First-principles data

phonons alone in r2SCAN, at 300 K run on HfTi5O6 in P-62m finished: electronic mean free path ℓ at T = 300 K = 25.4 nm
r²SCAN run on YBeB in P-6m2 finished: B0 = 113 GPa
Boltzmann equation in r2SCAN run on orthorhombic C1 La2 O5 in Cmcm, No. 63, temperature: 300 finished: mean relative phonon linewidth at 300 K (r2SCAN) = 9.4 %
r2SCAN with the gap of G0W0@r2SCAN, with independent particles run on rhombohedral Cs1 Pt2 S3 in R-3m, No. 166, gap: G0W0, wavelength: 193, period: 100, width: 30, height: 150 finished: refractive index n of the film at 193 nm = 2.16, 193 nm k value of the film = 1.11
r²SCAN run on rhombohedral Ba1 O3 Sb1 in R-3, No. 148 finished: r2SCAN-calculated ε_inf = 6.02
r²SCAN run on trigonal As1 Cs1 O6 Te1 in P312, No. 149, temperature: 300 finished: largest principal value of the r2SCAN BTE lattice thermal conductivity tensor at 300 K = 8.72 W/(m·K), κL (avg., isotopically pure, 300 K, r2SCAN-BTE) = 6.29 W/(m·K), relative weight of four-phonon processes in the scattering of heat-conducting phonons at 300 K (r2SCAN Boltzmann transport) = 8.7 %, thermal-conductivity-weighted median phonon mean free path at 300 K from r2SCAN BTE calculations = 19.1 nm, aa component of the lattice thermal conductivity tensor at 300 K (BTE with r2SCAN force constants) = 8.72 W/(m·K), κph(300 K) parallel to b from the Peierls–Boltzmann equation at the r²SCAN level = 8.72 W/(m·K)
r²SCAN run on monoclinic Ir1 La1 Nd1 O6 Rh1 in Cm, No. 8 (remark: 4f moments left out) finished: net magnetic moment μ = 0.00 μ_B/atom
HSE06 run on hexagonal B2 P4 W1 in P63/mmc, No. 194 finished: calculated minimum direct band gap = 1.09 eV, density ρ = 5.78 g/cm^3
r²SCAN run on Ti6PtPb in P-4m2 (remark: the magnetic order is undecided) finished: largest atom-resolved magnetic moment = 0.61 μ_B, μ_0M_s = 0.04 T, abs((N_↑ − N_↓)/(N_↑ + N_↓)) at EF = 0.00 %
r²SCAN run on orthorhombic Ba3 O10 Zn7 in Pmmm, No. 47 finished: ε(0) = 28.2
a fit to the RPA's screening (on r2SCAN's bands) run on monoclinic Ag2 In2 S3 Se1 in C2, No. 5 finished: inverse screening length = 1.22 Å⁻¹
r²SCAN run on Ga4Si3O12 in I-42d, temperature: 300 finished: c-axis κ_lat at 300 K from first-principles Boltzmann transport (r²SCAN) = 7.99 W/(m·K)
r²SCAN run on hexagonal B2 Hf2 N1 in P-6m2, No. 187 finished: rigidity modulus = 219 GPa, Young's modulus of elasticity = 514 GPa
r2SCAN+rVV10 run on rhombohedral As1 Ga1 In1 P1 in R3m, No. 160 finished: heat of formation = -0.34 eV atom⁻¹
Boltzmann equation in r2SCAN run on YNb3O6 in P-62m, temperature: 300 finished: average κL (r2SCAN, 300 K) = 32.6 W/(m·K), lattice thermal conductivity along the least conductive direction at 300 K (BTE, r2SCAN) = 16.17 W/(m·K), lattice thermal conductivity anisotropy ratio κ_max/κ_min at 300 K (BTE, r2SCAN) = 2.53, mean relative phonon linewidth at 300 K (BTE, r2SCAN) = 0.41 %, wave-like tunneling fraction of the lattice thermal conductivity at 300 K from the Boltzmann transport equation with r2SCAN = 0.53 %
r2SCAN+rVV10 run on monoclinic In1 P1 Rb1 in C2/m, No. 12 finished: density ρ = 4.50 g/cm^3, decomposition energy ΔEd (compound minus competing phases) = -102 meV/atom, cohesive energy Ec = 2.88 eV atom⁻¹
isotropic Eliashberg theory in r2SCAN run on rhombohedral O2 Zr3 in R-3c, No. 167 finished: superconducting transition temperature from isotropic Eliashberg theory = 0.0 K
r²SCAN run on InBr in Cmcm, (010) surface finished: surface energy = 0.09 J/m^2
r2SCAN0 run on cubic La2 O12 W3 in Ia-3d, No. 230 finished: calculated E_gap = 7.44 eV
r²SCAN run on rhombohedral Bi1 Ca4 La1 O12 Ta2 in R3, No. 146 finished: rigidity modulus = 55 GPa, Young's modulus of elasticity = 144 GPa
Boltzmann equation in PET-MAD, on a structure that the potential relaxed and DFT didn't run on SrGeO3 in Pm-3m, temperature: 300 finished: mean LTC at 300 K (phonon Boltzmann equation, machine-learned force field) = 11.30 W/(m·K), phonon thermal conductivity in the direction of highest conductivity at 300 K from Boltzmann transport calculations with an ML potential = 11.30 W/(m·K), lowest directional lattice thermal conductivity at 300 K from the Boltzmann transport equation with a machine-learning interatomic potential = 11.30 W/(m·K), ratio of largest to smallest principal lattice thermal conductivity at 300 K from the phonon Boltzmann equation with a machine-learnt potential = 1.00, directionally averaged lattice thermal conductivity κL of the isotopically pure crystal at 300 K from the phonon BTE with an ML potential = 11.42 W/(m·K), average phonon broadening relative to mode frequency at 300 K from the BTE with a machine-learning force field = 2.71 %
r²SCAN run on cubic Tc2 V1 W1(311) surface in Fm-3m, No. 225 finished: surface energy = 3.33 J/m^2
HSE06 run on monoclinic Cu3 O11 Ta3 Ti1 in Cc, No. 9, temperature: 300 finished: isotopically pure mean κL at 300 K (HSE06, BTE) = 2.07 W/(m·K), relative contribution of four-phonon processes to the scattering of heat-carrying modes at 300 K, from the Boltzmann transport equation with HSE06 = 17.4 %, phonon MFP at 50% of cumulative κL at 300 K from the HSE06 Boltzmann transport equation = 7.7 nm
HSE06, of the electrons alone, at long wavelengths run on orthorhombic O6 Te1 Ti2 in Pbcn, No. 60 finished: index of refraction = 2.314, birefringence δ = 0.179